Simulation summary

Task: estimate the GGA-PBEsol result for Ti4V2Co5Ir (space group Cm).
Answer: volumetric mass density 8.454 g/cm^3, average distance from each atom to its closest neighbor 2.508 Å, a 13.79 Å, cell length b 4.163 Å, cell length c 5.898 Å and conventional unit cell angle β 115.2 °

Q: What does HSE give for Al8Sb3P5 (space group C2)?
A: The volumetric mass density is 3.101 g/cm^3, the average distance from each atom to its closest neighbor is 2.425 Å, the a is 12.82 Å, the cell length b is 9.765 Å, the cell length c is 8.132 Å and the conventional unit cell angle β is 129.2 °.

Task: estimate the r²SCAN result for orthorhombic NiPd3Cu2Sn2 (space group Pmmm, No. 47).
Answer: volumetric mass density 10.41 g/cm^3, average distance from each atom to its closest neighbor 2.697 Å, a 3.945 Å, cell length b 7.744 Å, cell length c 7.754 Å and average nearest-neighbor distance around Pd (CN = 12) 2.766 Å

Task: estimate the rev-vdW-DF2 result for GaSbSeTe2 (space group Cm) (remark: doubtful: a reported test of magnetic order or of stability may not show what is said of it).
Answer: volumetric mass density 5.720 g/cm^3